First-principles data

Task: estimate the r2SCAN+rVV10 result for hydroxylated bixbyite Y2O3(111) (3.1 bridging OH/nm²) after adsorption of 0.5 HF/nm² (1.94 nm^2 surface supercell) (remark: from a provisional projection).
Answer: mean ICOHP of the intact back bonds to Y before the modification (surface O bonded to 1 H of the added atoms) -4.36 eV and mean ICOHP of the intact back bonds to Y after the modification (surface O bonded to 1 H of the added atoms) -2.48 eV